Calculated properties

binary-encounter-Bethe (BEB) theory on G0W0 levels//ωB97X-D3(BJ) gives gaseous MoCl2Br3 (name: tribromodichloromolybdenum) (remark: not checked against measurements) a total electron-impact ionization cross section at 10 eV of 0.0768 Å², a total electron-impact ionization cross section at 12 eV of 1.32 Å², a total electron-impact ionization cross section at 15 eV of 5.11 Å², a total electron-impact ionization cross section at 20 eV of 11.5 Å², a total electron-impact ionization cross section at 30 eV of 19.1 Å² and a total electron-impact ionization cross section at 50 eV of 24.3 Å².

binary-encounter-Bethe (BEB) theory on G0W0 levels//ωB97X-D3(BJ) predicts that gaseous PS2 (name: phosphorus disulfide) (remark: not checked against measurements) has a total electron-impact ionization cross section at 10 eV of 0.0674 Å², a total electron-impact ionization cross section at 12 eV of 0.850 Å², a total electron-impact ionization cross section at 15 eV of 2.68 Å², a total electron-impact ionization cross section at 20 eV of 5.51 Å², a total electron-impact ionization cross section at 30 eV of 8.94 Å² and a total electron-impact ionization cross section at 50 eV of 11.1 Å².

binary-encounter-Bethe (BEB) theory on G0W0 levels//ωB97X-D3(BJ) gives gaseous NiBr(NH2) (name: amidobromonickel) (remark: not checked against measurements) a total electron-impact ionization cross section at 10 eV of 0.00958 Å², a total electron-impact ionization cross section at 12 eV of 0.686 Å², a total electron-impact ionization cross section at 15 eV of 2.08 Å², a total electron-impact ionization cross section at 20 eV of 4.20 Å², a total electron-impact ionization cross section at 30 eV of 7.07 Å² and a total electron-impact ionization cross section at 50 eV of 9.53 Å².

binary-encounter-Bethe (BEB) theory on G0W0 levels//ωB97X-D3(BJ) predicts that gaseous LaCp2(SH) (name: bis(cyclopentadienyl)(sulfanyl)lanthanum) (remark: not checked against measurements) has a total electron-impact ionization cross section at 10 eV of 1.52 Å², a total electron-impact ionization cross section at 12 eV of 3.99 Å², a total electron-impact ionization cross section at 15 eV of 8.43 Å², a total electron-impact ionization cross section at 20 eV of 15.8 Å², a total electron-impact ionization cross section at 30 eV of 26.0 Å² and a total electron-impact ionization cross section at 50 eV of 33.7 Å².

binary-encounter-Bethe (BEB) theory on G0W0 levels//ωB97X-D3(BJ) predicts that gaseous SeHMe (name: hydrido(methyl)selenium) (remark: not checked against measurements) has a total electron-impact ionization cross section at 10 eV of 0.265 Å², a total electron-impact ionization cross section at 12 eV of 0.786 Å², a total electron-impact ionization cross section at 15 eV of 1.86 Å², a total electron-impact ionization cross section at 20 eV of 3.85 Å², a total electron-impact ionization cross section at 30 eV of 6.40 Å² and a total electron-impact ionization cross section at 50 eV of 8.09 Å².

binary-encounter-Bethe (BEB) theory on G0W0 levels//ωB97X-D3(BJ) gives gaseous Si(SiH3)2 (name: bis(silyl)silicon) (remark: not checked against measurements) a total electron-impact ionization cross section at 10 eV of 0.415 Å², a total electron-impact ionization cross section at 12 eV of 1.42 Å², a total electron-impact ionization cross section at 15 eV of 3.73 Å², a total electron-impact ionization cross section at 20 eV of 7.49 Å², a total electron-impact ionization cross section at 30 eV of 11.9 Å² and a total electron-impact ionization cross section at 50 eV of 14.0 Å².

binary-encounter-Bethe (BEB) theory on Hartree-Fock orbitals with an ωB97M-V threshold gives gaseous RuCl(OH) (name: chloro(hydroxo)ruthenium) (remark: not checked against measurements) a total electron-impact ionization cross section at 10 eV of 0.00357 Å².

binary-encounter-Bethe (BEB) theory on G0W0 levels//ωB97X-D3(BJ) gives gaseous InCl2(StBu) (name: (tert-butanethiolato)dichloroindium) (remark: not checked against measurements) a total electron-impact ionization cross section at 10 eV of 0.0633 Å², a total electron-impact ionization cross section at 12 eV of 0.773 Å², a total electron-impact ionization cross section at 15 eV of 3.92 Å², a total electron-impact ionization cross section at 20 eV of 9.98 Å², a total electron-impact ionization cross section at 30 eV of 18.2 Å² and a total electron-impact ionization cross section at 50 eV of 24.8 Å².

binary-encounter-Bethe (BEB) theory on G0W0 levels//ωB97X-D3(BJ) predicts that gaseous GeCl2(SMe2) (name: dichloro(dimethyl sulfide)germanium) (remark: not checked against measurements) has a total electron-impact ionization cross section at 10 eV of 0.206 Å², a total electron-impact ionization cross section at 12 eV of 1.25 Å², a total electron-impact ionization cross section at 15 eV of 4.14 Å², a total electron-impact ionization cross section at 20 eV of 9.20 Å², a total electron-impact ionization cross section at 30 eV of 15.9 Å² and a total electron-impact ionization cross section at 50 eV of 20.7 Å².

binary-encounter-Bethe (BEB) theory on G0W0 levels//ωB97X-D3(BJ) predicts that gaseous Mg(SMe)2 (name: bis(methanethiolato)magnesium) (remark: not checked against measurements) has a total electron-impact ionization cross section at 10 eV of 0.594 Å², a total electron-impact ionization cross section at 12 eV of 2.21 Å², a total electron-impact ionization cross section at 15 eV of 4.81 Å², a total electron-impact ionization cross section at 20 eV of 9.11 Å², a total electron-impact ionization cross section at 30 eV of 14.5 Å² and a total electron-impact ionization cross section at 50 eV of 17.8 Å².

binary-encounter-Bethe (BEB) theory on G0W0 levels//ωB97X-D3(BJ) predicts that gaseous MoCl2(OEt) (name: dichloro(ethoxo)molybdenum) (remark: not checked against measurements) has a total electron-impact ionization cross section at 10 eV of 0.224 Å², a total electron-impact ionization cross section at 12 eV of 0.752 Å², a total electron-impact ionization cross section at 15 eV of 3.14 Å², a total electron-impact ionization cross section at 20 eV of 7.60 Å², a total electron-impact ionization cross section at 30 eV of 13.7 Å² and a total electron-impact ionization cross section at 50 eV of 18.6 Å².

binary-encounter-Bethe (BEB) theory on G0W0 levels//ωB97X-D3(BJ) predicts that gaseous AsFBr (name: bromofluoroarsenic) (remark: not checked against measurements) has a total electron-impact ionization cross section at 10 eV of 0.112 Å², a total electron-impact ionization cross section at 12 eV of 0.453 Å², a total electron-impact ionization cross section at 15 eV of 1.70 Å², a total electron-impact ionization cross section at 20 eV of 3.73 Å², a total electron-impact ionization cross section at 30 eV of 6.46 Å² and a total electron-impact ionization cross section at 50 eV of 8.51 Å².